[r2SCAN+D3(BJ)] SrAuSn2 [Cmcm]: density of states within about 0.2 eV of the Fermi energy = 0.313 states/eV per atom
[r2SCAN+D3(BJ)] C22H14N2O2S [C2/c], -0.8% biaxial strain in the (100) plane (remark: doubtful): electron effective mass = 3.63 m_0
[r2SCAN] Ca2MgRhO6 [R-3], -1.2% biaxial strain in the (0001) plane (remark: not the ground state): maximum atom-resolved spin moment = 1.477 μ_B, elastic strain energy = 3.419 meV/atom, half-trace of the in-plane stress tensor (compression negative) = -3.718 GPa
[PBEsol] orthorhombic intermetallic Fe8Rh3Pd2Ni3 [No. 38]: total magnetic moment per atom = 1.6 μB per atom